Formula & Symmetry & Case & Theory & Remark & Result \\
\hline
O dangling bond (backed by one Hf) with added H near the interface of amorphous HfO2 on monolayer MoS2 & - & within non-crystalline HfO$_2$, 2.0 Å from interface no. 1 & r²SCAN+rVV10 & one site in one model; a lower structure may be missing; not checked against measurements & binding energy (positive if bound) relative to interstitial H 5.4 Å into the amorphous HfO2 (Fermi level at the VBM of monolayer MoS2) 0.27 eV; binding energy (positive if bound) relative to interstitial H 5.4 Å into the amorphous HfO2 (Fermi level at mid-gap of monolayer MoS2) 1.12 eV; binding energy (positive if bound) relative to interstitial H 5.4 Å into the amorphous HfO2 (Fermi level at the CBM of monolayer MoS2) 1.12 eV \\
aqueous [TeOF3(OH)]²⁻ & - & square pyramidal, singlet & B3LYP-D4/C-PCM with no outer waters & - & length of the O–H bond to the most positive H atom 0.973 angstrom; zero-point vibrational energy (ZPVE) 48.7 kJ mol⁻¹; CN_Te 5 \\
InP (indium phosphide) & F-43m & Ge substituting for In at the In-core 60° perfect dislocation, Burgers vector 1/2⟨110⟩, line along ⟨110⟩, glide plane (111), core structure: glide set, with a 5/7 ring and a single period, one defect per 16.7 Å of line & r2SCAN & not checked against measurements; includes the potential of a charged line, which depends on the cell & core-site defect level (+1/-1) above bulk E$_v$ 0.58 eV \\
OH-treated Ga dangling bond (N3 back-bonded) near the SiO$_2$/GaN interface on the polar faces & - & 0.6 Å from the SiO$_2$/Ga-face GaN(0001) interface (interface 1), on the GaN side & HSE06 & one site in one model; the site was built around H, so may be tight; a lower structure may be missing; the passivant also bonds to other atoms; not checked against measurements & BE relative to a free OH radical (positive = bound), charge state +1 initial and final 1.57 eV; BE relative to a free OH radical (positive = bound), charge state 0 initial and final 4.52 eV; binding energy relative to the gas-phase OH radical (positive when bound), Fermi energy at the VBM of GaN 1.59 eV; energy released on binding a free OH radical, Fermi level at the middle of the GaN band gap 3.19 eV; E$_b$(OH) relative to the isolated OH radical, E$_b$ > 0 if bound, E$_F$ = E$_C$ of GaN 4.52 eV \\
C (carbon) & Fd-3m & carbon–arsenic defect pair (C$_{\mathrm{i}}$–As$_{\mathrm{C}}$), charge +2, spin 1/2, about Cs symmetry, nucleus: C with 4 C at 1.35 to 1.55 Å, 2.3 Å from the atom with the most spin & r²SCAN on HSE06 geometries & in a test radical the isotropic part was over 25% off the all-electron value & isotropic ¹³C hyperfine coupling constant 37.6 MHz; dipolar ¹³C hyperfine coupling constant T (A∥ = a$_{iso}$ + 2T) 3.63 MHz \\
amorphous indium gallium zinc oxide with an atomic ratio of In:Ga:Zn = 1:4:1 & - & O atom (bonded to 2 Ga and 1 Zn; to 3 Ga and 1 Zn without the defect; 3.45 Å from the defect) at interstitial H (charge -1; as a hydroxyl; nearest metals Ga at 2.5 Å, Ga at 2.5 Å, Ga at 2.7 Å, Ga at 2.9 Å and Zn at 2.9 Å) & r2SCAN & such values missed their lab check; a learned potential made the glass; metals trap two of the electrons, and in HSE06 such forms are almost never as stable as charge +1; includes a lasting rearrangement of the glass & nuclear quadrupole coupling constant C_Q of ¹⁷O 4.17 MHz; electric field gradient asymmetry parameter 0.31 \\
Ge vacancy close to the interface of a Si$_{0.5}$Ge$_{0.5}$ epilayer pseudomorphically strained to Si(001) & - & distance into Si$_{0.5}$Ge$_{0.5}$ from interface 1: 7.7 Å, first coordination shell of 3 Ge and 1 Si & HSE06 & one site in one model; one charge is only metastable; a nearby site is lower; a lower state of another sort isn't counted; this method missed its lab check & vertical charge transition level above the Si$_{0.5}$Ge$_{0.5}$ VBM (charge +1 → 0) -0.21 eV; relaxation energy after the vertical transition from charge +1 to 0 0.18 eV; 1D configuration coordinate offset ΔQ, charge states +1/0 4.3 amu^½ Å \\
magnesium aluminate spinel & - & silver in an interstitial position & DD-RSH-CAM & - & r$_{min}$(Ag–O), charge state q = +5 1.94 angstrom; r$_{min}$(Ag–O), charge state q = +3 2.05 angstrom; r$_{min}$(Ag–O), charge state q = +2 1.97 angstrom; r$_{min}$(Ag–O), charge state q = +1 2.01 angstrom; r$_{min}$(Ag–O), charge state q = -1 2.17 angstrom \\
HfSiO4 & I41/amd & Mn on Hf's site, charge +2, spin 5/2, about Cs symmetry, nucleus: O with 1 Si at 1.72 Å and 1 Mn at 2.07 Å, 2.07 Å from the atom with the most spin & r²SCAN on HSE06 geometries & - & net unpaired spin inside the atomic Voronoi polyhedron 0.628 electrons \\
the gas-phase dissociative electron attachment e⁻ + Zr(OMe)4(NHMe2) → Zr(OMe)3(NHMe2)⁻ + OCH3 & - & - & r²SCAN-D4//ωB97X-D3(BJ) & not checked against measurements & E$_{th}$ (thermochemical, 0 K) 4.71 eV \\
fluorinated monoclinic ZrO2(-111), with 18.0 F per nm² & - & recoil ejection of O from the surface, kick 25° from the outward normal at a random open azimuth to the O atom, which has 3 O-Zr bonds to the surface and lies 1.89 Å below the highest atom, 1.33 nm² cell at 0 K & RPBE on r²SCAN geometries & not checked against measurements & unrelaxed removal energy of neutral O (all atoms fixed) 8.74 eV \\
a-InZnO (In:Zn = 1:3) & - & O atom (of those within 4 Å) whose 1s level changes most at an O vacancy (charge 0) & r²SCAN with half a core hole & such values missed their lab check; a learned potential made the glass; most sites may ionize in a larger cell; some sites aren't minima in HSE06; some sites include a lasting rearrangement of the glass & mean O K-edge absorption onset over 27 sites (cross-section threshold 0.25 Mb, 1 eV broadening, calibrated to the measured ZnO peak) 531.35 eV; 27-site minimum of the O K-shell photoabsorption threshold E$_{th}$ (0.25 Mb crossing, 1 eV smearing, calibrated to the experimental ZnO peak position) 530.61 eV; O K-edge XANES onset energy (maximum across 27 sites, 0.25 Mb cross-section criterion, 1 eV broadening, energy scale aligned with the measured ZnO peak) 532.31 eV; site-to-site variation in the oxygen K-edge onset (1σ, 27 sites) 0.41 eV; O K-edge absorption onset averaged over the 3 sites bonded to 2 In and 2 Zn (0.25 Mb threshold, 1 eV broadening, calibrated to the measured ZnO peak) 531.38 eV; O K-edge absorption onset averaged over the 4 sites bonded to 3 In and 1 Zn (0.25 Mb threshold, 1 eV broadening, calibrated to the measured ZnO peak) 530.97 eV \\
HCHO* → HCO* + H* on ethylbenzene-precovered Mo(110) (1.7 molecules/nm²) & - & 1.75 nm² cell, PhEt: ethylbenzene & rev-vdW-DF2 & the search may have missed a lower arrangement of the layer & length of the breaking C-H bond in the transition state 1.59 angstrom; abs(ν$_{imag}$) at the TS, rigid slab 965 cm^-1; net QTAIM charge on the adsorbate in the transition state -1.21 e; change in forward activation energy on including zero-point energy -0.12 eV \\
substitutional W on an Ga site with added H near the amorphous HfO$_2$/amorphous InGaZnO$_4$ interface & - & within non-crystalline InGaZnO$_4$, 2.8 Å from interface no. 1 & HISS & one site in one model; includes a wider rearrangement of the stack; an unsure charge correction; its depth differs with its charge; not checked against measurements & E$_{bind}$ of H (isolated-atom reference, positive = stable against loss of the atom), E$_F$ at the amorphous InGaZnO$_4$ VBM 5.94 eV; E$_b$(H) at E$_F$ = midgap of a-InGaZnO$_4$ (vs. free H atom, E$_b$ > 0 means bound) 4.16 eV; binding energy E$_b$ referenced to an isolated H atom, positive for a bound state, for the Fermi level at the conduction band minimum of amorphous InGaZnO$_4$ 2.39 eV \\
the gas-phase protolysis TaH3Cl2 + H2 → TaH4Cl + HCl & - & - & collision-limit rate theory on r²SCAN-D4//ωB97X-D3(BJ) & the same calculation in ωB97M-V missed its lab check on rates; no saddle was found, and the real rate may be far lower & log10 rate constant (upper bound, cm3 molecule-1 s-1, 100 °C, high-P limit) -36.9; log10 rate constant (upper bound, cm3 molecule-1 s-1, 200 °C, high-P limit) -30.7; log10 rate constant (upper bound, cm3 molecule-1 s-1, 300 °C, high-P limit) -26.7; log10 rate constant (upper bound, cm3 molecule-1 s-1, 400 °C, high-P limit) -23.8 \\
α-quartz silica & P3$_2$21 & oxygen–phosphorus defect pair (O$_{\mathrm{i}}$–P$_{\mathrm{Si}}$), total spin moment of 1 μB in the 0 charge state and 0 μB in the -1 charge state, with a metastable structure in the 0 charge state & r2SCAN & one vibration describes it poorly; from an extrapolated curve; such values missed their lab check & Huang-Rhys parameter for charge state 0, from the relaxed geometry of charge state -1 48 \\
SiH$_3$Cl(ads) → SiH$_2$Cl(ads) + H(ads) over Cl-precovered (7.2 per nm²) Ru/Si-terminated RuSi(110) of the CsCl type & - & cell cross-section 0.97 nm^2 & harmonic transition-state theory on rev-vdW-DF2 & this method missed its lab check on clean surfaces' barriers; the surface itself rearranges; the layer rearranges into a higher form than its reference, and a lower one may exist & log₁₀(k_−1/s⁻¹), reverse step, per site with θ = 1 for each reacting adsorbate, T = 300 °C 10.3; log10(reaction probability per collision from the gas) at 300 °C, site blocking by the layer ignored -0.1 \\
zinc-blende GaAs & F-43m & Si on Ga's site next to interstitial H, charge +1, spin 1/2, about C3v symmetry, nucleus: Ga with 4 As at 2.43 to 2.45 Å, 2.43 Å from the atom with the most spin, mean of 3 alike & PBEsol on HSE06 geometries & this charge is never the stable one; the isotropic part lacks core polarization & ⁶⁹Ga isotropic hyperfine coupling -26.0 MHz; ⁶⁹Ga anisotropic hyperfine parameter b (A∥ = a + 2b) -0.66 MHz \\
a-GaZnO (Ga:Zn = 1:1) & - & Zn atom (bonded to 4 O; 3.49 Å from the defect) at an O vacancy holding one H (charge -1; as H on metal; the missing O was bonded to 2 Ga and 2 Zn; nearest metals Ga at 1.1 Å, Ga at 1.7 Å, Zn at 2.3 Å, Zn at 2.4 Å and Zn at 3.5 Å) & r2SCAN & such values missed their lab check; a learned potential made the glass; metals trap two of the electrons & ⁶⁷Zn C_Q 20.2 MHz; electric field gradient asymmetry parameter 0.59 \\
bare 4H-SiC(11-20) & - & surface Si atom (bonded to 3 C, and to C of the adsorbate; 0.1 Å below the adsorbate-free surface's top heavy atom; Si-C 1.80 to 1.94 Å, Si-adsorbate C 1.88 Å) beside intact adsorbed aniline, coverage 0.93 per nm² & PBEsol ΔSCF on r²SCAN+rVV10 geometries & - & Si 2p3/2 binding energy (referenced to the vacuum level of the adsorbate-free surface, calibrated to one measured line) 104.82 eV; Si 2p3/2 chemical shift referenced to the substrate's own Si 2p3/2 line -0.75 eV \\
InAl$_3$As$_4$ & P-43m & barium atom occupying an aluminum lattice site, chemically ordered alloy & r2SCAN & this charge state isn't settled & Bader charge of the Ba atom in charge state +1 1.31 e \\
TaN & P-62m & ε-phase structure, in tension along [2-1-10], other stresses relaxed & r2SCAN & - & stiffness of the softest long-wavelength acoustic mode at a tensile strain of 17.5% 55.9 GPa \\
a-InGaO (In:Ga = 1:1) & - & O atom (bonded to 2 In and 2 Ga; 2.54 Å from the defect) at an O vacancy with one H 4.3 Å away (charge -1; as H on metal; the missing O was bonded to 1 In and 2 Ga; the metals nearest to the vacant site are Ga at 1.6 Å, Ga at 1.7 Å, In at 1.8 Å, Ga at 2.7 Å and Ga at 4.2 Å) & r2SCAN & such values missed their lab check; a learned potential made the glass; metals trap two of the electrons, and in HSE06 such forms are almost never as stable as charge +1; the sign means little, as η is near 1 & nuclear quadrupole coupling constant C_Q of ¹⁷O -2.64 MHz; electric field gradient asymmetry parameter 0.94 \\
O interstitial near the Si(001) interface with HfO$_2$ & - & HfO$_2$ on the lower Si(001) face, interface 2, 0.9 Å into the Si, bonded to 2 Si for q = 0, to 2 Si for q = -2 & TASK & one site in one model; shallow levels aren't counted & charge state of lowest formation energy over the whole Si band gap 0.00 e \\
a-GeSe$_2$ & - & reaction Ge-Se + HCl → Ge-Cl + H-Se of one molecule with one Ge-Se bond, product of attack on a representative 2.35 Å Ge–Se bond, attacked Ge initially coordinated by 4 Se, leaving Se by 2 Ge at 107° to that bond & r²SCAN+rVV10 & a learned potential made the glass & net atomic charge on the attacked Ge (Bader) 1.16 e; leaving Se Bader charge -0.28 e; net Bader charge on the reacting molecule's Cl -0.57 e; QTAIM charge of the transferred H atom 0.03 e \\
ZrSiO$_4$ (zirconium silicate) & I4$_1$/amd & aluminum atom occupying a silicon lattice site, total magnetic moment 1 μB for q = 0 and 0 μB for q = -1 & r²SCAN + one-dimensional multiphonon theory with HSE06 coupling & the same atoms are lower as another defect; from an extrapolated curve; near or past the s-wave limit, so it only shows fast capture; such values missed their lab check badly, and real capture can be far faster & direct multiphonon hole capture cross-section at 300 K, charge state -1 9.9e-14 cm² \\
one carbon atom introduced into the amorphous TiN structure & - & one periodic cell, bottleneck saddle of the easiest infinite path, local environment N (1.44 Å), Ti (2.00, 2.08, 2.24, 2.26, 2.35 Å), ZPE-uncorrected & r2SCAN & not checked against measurements; a site's energy may be too low, if the glass itself settled; a most stable site has a host atom moved to another place, and a lower one may have been missed; for H in metallic glasses such barriers are mostly above the measured ones; a learned potential made the glass & diffusion barrier 3.93 eV \\
amorphous In-Ga oxide (In:Ga = 1:2) & - & O atom (bonded to 2 In and 1 Ga at 1.83 to 2.18 Å), defect-free, quenched sample 7 & r2SCAN & such values missed their lab check; a learned potential made the glass & nuclear quadrupole coupling constant C_Q of ¹⁷O 5.55 MHz; electric field gradient asymmetry parameter 0.47 \\
Ru(acac)2(CO)2 adsorbed on Al-terminated RuAl(100) precovered with 11.2 H per nm² & - & 1.61 nm² cell, acac: acetylacetonate & r²SCAN+rVV10//rev-vdW-DF2 & the same calculation in rev-vdW-DF2 missed its lab check on clean surfaces & adsorption energy E$_{ads}$ (negative = bound) -5.49 eV; coverage-induced change in adsorption energy from the clean surface (positive if weaker) -1.03 eV \\
the aqueous cleavage of the Si-O bond of SiH(GeH3)2-OH (a cluster model of SiGe) by HF with H3O⁺ & - & 3 further explicit waters, etchant at 1 mol/L, its parts already together, associative path & LC-ωPBE-D3(BJ)/SMD//B3LYP-D4 & this method missed its lab check & overall free-energy barrier ΔG‡ (25 °C, largest climb from the reactants or any earlier minimum) 44.1 kJ mol⁻¹; lg(k/s⁻¹) per bond from Eyring theory at 25 °C and c(preassociated etchant) = 1 mol/L 5.1 \\
the reactant complex of the gas-phase reaction MoH2Cp2 + Si(NH2)(OSiH3)3 → MoH(NH2)Cp2 + SiH(OSiH3)3 & - & singlet; second reactant: a molecular model of an amino group on oxide; surface modeled: silicon oxynitride & ωB97X-D3(BJ) & - & molar entropy at 298 K and 1 bar referenced to the isolated reactants -190.7 J/(mol K); net Hirshfeld charge on the first reactant moiety 0.09 e \\
α-Al$_2$O$_3$ (0001) (hydroxylated, bridging OH: 15.3 nm⁻²) & - & O atom (in C2CoO2; bonded to C; one of 2 alike) of the adsorbed product of the step O-H* + CoCp(CO)2 → O-Co(CO)2* + CpH, 0.73 nm⁻² coverage & r²SCAN ΔSCF on r²SCAN+rVV10 geometries & its lab check passed, but had no case like this; the product may have lower forms & O 1s CLS in the initial-state approximation, relative to the substrate peak 3.37 eV \\